First-principles data

At the LDA level, Cs4Pb4I7Cl5 in Pm (remark: doubtful: it includes the strain energy of another functional's geometry) shows a mixing enthalpy with respect to Pnma CsPbI3 and Pnma CsPbCl3 of 36.23 meV atom⁻¹.
According to TM, monoclinic Cs4Pb4I3Cl9 in Pm (remark: doubtful: it includes the strain energy of another functional's geometry) has a mixing enthalpy with respect to Pnma CsPbI3 and Pnma CsPbCl3 of 18.92 meV atom⁻¹.